[HSE06 with independent particles, at 589 nm] Cs2 S2 Se2 W1 (Pnma), wavelength: 589: sub-direct-gap refractive index at 589 nm calculated with the HSE06 hybrid functional = 2.37, HSE06 birefringence at 589 nm (if below the direct band gap) = 0.173
[HSE06 with independent particles, at 589 nm] La1 Mg1 N4 Nb1 Zn1 (P3₁), wavelength: 589: sub-direct-gap refractive index at 589 nm calculated with the HSE06 hybrid functional = 2.55, HSE06 birefringence at 589 nm (if below the direct band gap) = 0.002